DFT results

crystal	space group	case	method	remark	result
Fe4Ga3Ge	No. 146	-	MACE-MPA-0 (machine-learned potential)	-	lowest optical phonon frequency at Γ (imaginary shown as negative) 67.24 cm-1
Pt3ZnPbSb	No. 8	-	r2SCAN	-	calculated density 13.74 g/cm^3; average distance from each atom to its closest neighbor 2.658 angstrom; cell length a 13.93 angstrom; b-axis lattice constant 11.04 angstrom; cell length c 7.169 angstrom; angle between the a and c axes of the conventional cell 120.8 deg
Hf2NbSe3Te3	P3m1	+2% biaxial strain in the (0001) plane	LDA	-	mean density of states in a window of roughly ±0.2 eV centred on E_F 0.457 states/eV per atom
TiTcPtAl	F-43m	-	PBEsol+DMFT	-	largest persistent d-electron local moment in the paramagnet 0.057 μB; maximum instantaneous local moment of a d shell 1.567 μB
YbAu2	No. 227	-	PBEsol	without LO-TO splitting	maximum zone-center phonon frequency (no LO-TO splitting) 217 cm-1
CdBi2S4	R-3m	-	PET-MAD-S 1.6+D3(BJ) (machine-learned potential)	-	bulk modulus B_0 43 GPa
Cu6Ge	No. 166	at 2 GPa	r2SCAN	-	mean density of states in a window of roughly ±0.2 eV centred on E_F 0.272 states/eV per atom
NbTaAl	No. 194	-	PBEsol	-	E_form -0.16 eV atom⁻¹
Ti3MoAl2	P-3m1	-	r2SCAN	-	atomic volume 16.0 Å³ per atom
CaMnF6	No. 149	-	DD-RSH-CAM	-	largest local spin magnetic moment μ_spin 3.105 μB
Ba4N2HCl	No. 166	-	r2SCAN	-	atomic volume 25.8 Å³ per atom
AgCu2TiSe4	No. 121	-	r2SCAN	-	computed band gap 0.00 eV
Zr4MoN4	No. 87	+1.5% biaxial strain in the (001) plane, other dimensions held	r2SCAN	-	average distance from each atom to its closest neighbor 2.250 angstrom; d_min(Zr–first shell) 2.246 angstrom; distance from Zr to its farthest first-shell neighbor 2.295 angstrom
C6H5NO3	No. 11	at 1 GPa	rVV10	-	reciprocal of the direction-averaged inverse hole effective mass 2.245 m_0
ZnGa2S4	No. 227	-	AM05	-	computed band gap 1.36 eV
C7H5Br2NO2	P-1	-2% uniaxial strain along [001]	DD-r2SCANH	-	computed minimum direct energy gap 5.072 eV
SiS2	No. 182	-	r2SCAN	-	average electron effective mass 0.46 m_0
K5AgO2Se	No. 123	-1% uniaxial strain along [001]	PBEsol+D3	doubtful	reciprocal of the direction-averaged inverse hole effective mass 2.094 m_0
Ce4CuPt3In2	No. 38	-	MS1	-	mean density of states in a window of roughly ±0.2 eV centred on E_F 1.509 states/eV per atom
Zn3Y2O6	No. 160	-	r2SCAN	-	atomic volume 13.7 Å³ per atom
Ge2Te	Cmcm	-	rVV10	-	E_form 0.00 eV atom⁻¹
Ba2IrNiZn6	No. 166	-2% uniaxial strain along [1-100]	PET-OMat-S (machine-learned potential)	-	axial stress under uniaxial loading (tensile positive) -0.611 GPa
Ta5Ag3	C2/m	-	TPSS	-	mean density of states in a window of roughly ±0.2 eV centred on E_F 0.856 states/eV per atom
BaP2HfO6	No. 148	-	r2SCAN	-	bulk modulus B_0 67 GPa